Computed values

Crystal; Case; Method; Remark; C_Q (e²qQ/h) of ⁶⁷Zn [MHz]
low-density a-InGaZnO₄ (ρ = 5.24 g/cm³); "Zn atom (bonded to 4 O; 3.82 Å from the defect) at interstitial H (charge +1; as a hydroxyl; nearest metals Zn at 2.6 Å, Zn at 2.6 Å, In at 2.8 Å, In at 2.9 Å and Ga at 3.2 Å)"; LAK on r2SCAN geometries; "such values missed their lab check; a learned potential made the glass"; -25.6